1. β-Si₃N₄(0001) functionalized with 6.0 NH₂ and 6.0 NH per square nanometer, reaction N-H* + N-ZnEt* → (N)2Zn* + C2H6 (later ligand exchange; following N-H* + ZnEt2 → N-ZnEt* + C2H6; the grafted Zn is bonded to one N and one NH2 of the surface), cell area 1.50 nm²: r²SCAN+rVV10 (remark: charges from the smooth valence density) AIM charge of the reacting N atom in the transition structure -1.67 e, AIM charge of the reacting H atom in the transition structure 0.34 e, AIM charge of the reacting Zn atom in the transition structure 1.13 e, AIM charge of the reacting C atom in the transition structure -0.30 e
2. H-covered (000-1) surface of InN, reaction H(g) + H* → H2(g) (abstraction by a radical) at a surface N atom, 0.75 ML H coverage, 1.30 nm² surface cell: r²SCAN+rVV10 Bader partial charge of the reacting nitrogen atom at the transition state -1.23 e